According to r²SCAN+rVV10 shifted to the HSE06 gap, ZnInGaTe2Se2 (P1) has a refractive index extrapolated to infinite wavelength of 2.78, an optical permittivity ε_opt of 7.72, a refractive index n (λ = 589 nm) of 3.20, a long-wavelength Δn of 0.065, a Δn at 589 nm of 0.186 and a direct-transition absorption onset at α = 1 × 10⁴ cm⁻¹ of 2.03 eV.
At the r²SCAN shifted to the HSE06 gap level, calcium protactinium molybdenum oxide (CaPa2MoO8) (Cmmm, #65) shows a refractive index extrapolated to infinite wavelength of 2.16, an optical permittivity ε_opt of 4.68, a refractive index n (λ = 589 nm) of 2.27, a long-wavelength Δn of 0.235, a Δn at 589 nm of 0.299 and a direct-transition absorption onset at α = 1 × 10⁴ cm⁻¹ of 2.86 eV.
At the r²SCAN shifted to the HSE06 gap level, radium cerium manganese sulfide (RaCe2MnS5) (I4/mcm, #140) shows a refractive index extrapolated to infinite wavelength of 2.39, an optical permittivity ε_opt of 5.73, a refractive index n (λ = 589 nm) of 2.54, a long-wavelength Δn of 0.030, a Δn at 589 nm of 0.093 and a direct-transition absorption onset at α = 1 × 10⁴ cm⁻¹ of 2.37 eV.
At the r²SCAN+U+rVV10 shifted to the HSE06 gap level, MnO2 (P63mc) shows a refractive index extrapolated to infinite wavelength of 2.49, an optical permittivity ε_opt of 6.18, a refractive index n (λ = 589 nm) of 2.64, a long-wavelength Δn of 0.510, a Δn at 589 nm of 0.583 and an Abbe number of 13. When MnO2 (phase not stated) is measured, the refractive index is 2.25 (at 589 nm).
According to r²SCAN shifted to the HSE06 gap, Zn2Ti3O8 (P4332) has a refractive index extrapolated to infinite wavelength of 2.14, an optical permittivity ε_opt of 4.58, a refractive index n (λ = 589 nm) of 2.20, an Abbe number of 25, a direct-transition absorption onset at α = 1 × 10⁴ cm⁻¹ of 4.46 eV and a theoretical E_onset − Eg of 0.04 eV.
At the r²SCAN shifted to the HSE06 gap level, copper niobium oxide (CuNb2O6) (Pbcn, #60) shows a refractive index extrapolated to infinite wavelength of 2.17, an optical permittivity ε_opt of 4.73, a refractive index n (λ = 589 nm) of 2.23, a long-wavelength Δn of 0.060, a Δn at 589 nm of 0.070 and an Abbe number of 32.
According to r²SCAN+rVV10 shifted to the HSE06 gap, calcium bismuth oxide (CaBi2O4) (R-3m, #166) has a refractive index extrapolated to infinite wavelength of 2.14, an optical permittivity ε_opt of 4.60, a refractive index n (λ = 589 nm) of 2.24, a long-wavelength Δn of 0.091, a Δn at 589 nm of 0.114 and an Abbe number of 15.
According to r²SCAN+rVV10 shifted to the HSE06 gap, Rb2ZrIBr5 (I4mm, #107) has a refractive index extrapolated to infinite wavelength of 1.95, an optical permittivity ε_opt of 3.80, a refractive index n (λ = 589 nm) of 2.04, a long-wavelength Δn of 0.025, a Δn at 589 nm of 0.038 and an Abbe number of 13.
According to r²SCAN shifted to the HSE06 gap, Ac2Ta2O7Cl2 (C2/m, #12) has a refractive index extrapolated to infinite wavelength of 2.05, an optical permittivity ε_opt of 4.19, a refractive index n (λ = 589 nm) of 2.09, a long-wavelength Δn of 0.032, a Δn at 589 nm of 0.039 and an Abbe number of 36.
According to r²SCAN+U shifted to the HSE06 gap, CaFeTeO6 (P-31c) has a refractive index extrapolated to infinite wavelength of 2.18, an optical permittivity ε_opt of 4.75, a refractive index n (λ = 589 nm) of 2.01, a long-wavelength Δn of 0.443, a Δn at 589 nm of 1.816 and a direct-transition absorption onset at α = 1 × 10⁴ cm⁻¹ of 1.75 eV.
At the r²SCAN+rVV10 shifted to the HSE06 gap level, cesium terbium beryllium selenide (CsTbBeSe3) (Cmcm, #63) shows a refractive index extrapolated to infinite wavelength of 2.25, an optical permittivity ε_opt of 5.07, a refractive index n (λ = 589 nm) of 2.37, a long-wavelength Δn of 0.110, a Δn at 589 nm of 0.155 and an Abbe number of 13.
According to r²SCAN+U shifted to the HSE06 gap, LiMn2O2(PO4)2 (P1, #1) has a refractive index extrapolated to infinite wavelength of 2.14, an optical permittivity ε_opt of 4.56, a refractive index n (λ = 589 nm) of 2.31, a long-wavelength Δn of 0.302, a Δn at 589 nm of 0.505 and a direct-transition absorption onset at α = 1 × 10⁴ cm⁻¹ of 2.68 eV.